Computed values

At the DFT-r2SCAN level, Pb substituting for In in wurtzite InN [P63mc] (25% Pb) shows a calculated E_LUMO − E_HOMO of 0.000 eV.

At the DFT-PBEsol level, Cs1 F6 Rb1 Ti1 [P3m1, #156] shows a bulk modulus K of 23 GPa.

At the r²SCAN+rVV10 level, the V_{S} (q = 0) defect in Mo1 S1 Se1 [P-6m2, #187] (24-atom supercell, referenced to the pure elements) (remark: doubtful: it includes the strain energy of another functional's geometry) shows a formation energy E_f of 3.43 eV.

At the DFT-PBE level, a neutral Ga vacancy in In3GaN4 [Pm] (32-atom cell, from the pure elements) shows a formation energy E_f of 6.64 eV.

At the DFT (LDA) level, the Sn_{Ga} defect in digallium pentatelluride [I4/m, #87] (1 out of 8) shows a ΔE_sub of 0.94 eV.

According to DFT-PBEsol, Hg1 Pt3(1 1 1) [Pm-3m, #221] (thickness t = 9.2 Å) has a workfunction of 5.28 eV.

According to DFT-PBE, orthorhombic nickel germanide(1 0 0) (thickness t = 10.6 Å) (remark: doubtful: it includes the strain energy of another functional's geometry) has a γ_surf of 1.68 J m-2.

At the rev-vdW-DF2 level, Br1 Ge2 P1 [Pmn21, #31] shows a hole effective mass (harmonic mean over directions) of 0.421 m0.